{"compound": "PtRhNiAl3", "space_group": "#65", "method": "DFT (r2SCAN)", "density [g/cm³]": 9.227, "mean distance to the nearest neighbour [Å]": 2.543}